Simulation summary

1. AuGa (space group Pnma), Si substituting for Ga, 6.25% Si: DFT-PBE (remark: doubtful: the k-mesh, or the interpolation on it, may be too coarse) lattice parameter along the a axis 6.434 angstrom, unit cell dimension b 3.575 angstrom, c 6.422 angstrom
2. theta-alumina, (100) face, 17.4 Å thick film: DFT-PBE mean nearest-neighbor separation 1.803 angstrom, separation of the film's two opposite outermost atomic planes 15.53 angstrom, minimum atomic pair distance r_min 1.763 angstrom
3. aluminum nitride, (10-10) face, 10.8 Å thick film: PET-MAD-S 1.6 (machine-learned potential) specific surface energy 2.38 J m⁻²
4. VPtNi (space group Imm2), (100) surface, 4.0 Å film: DFT-PBEsol work function φ 4.88 eV